First-principles data

Ce2IrGe (P21/m) by SevenNet-0 (machine-learned potential) => volume 23.8 Å³ per atom
NaAuF4 (P4/mmm) by r2SCAN => density 4.322 g/cm³, mean distance to the nearest neighbour 2.235 Å, lattice constant a 4.228 Å, lattice constant c 6.362 Å, mean distance from the Na site to its 8 nearest neighbours 3.219 Å [experiment: NaAuF4 (KBrF4 type, I4/mcm): density = 5.88 g/cm³ (powder, X-ray density)]
Co4Pd3Pt2 (C2/m) by EAM (force field) (remark: without LO-TO splitting) => top optical phonon 236 cm⁻¹
Pb4Sn2S3Se3 (Cm), -1.5% biaxial strain in the (100) plane by r2SCAN => energy relative to the unstrained cell 1.888 meV/atom, mean in-plane stress, positive in tension -0.639 GPa